Simulation summary

PBEsol+DMFT run on Ru4CoAl5 in P4/mmm finished: max. long-lived d moment (PM state) = 0.150 Bohr magnetons, max. d-shell μ_inst = 1.399 Bohr magnetons, QP mass enhancement = 1.228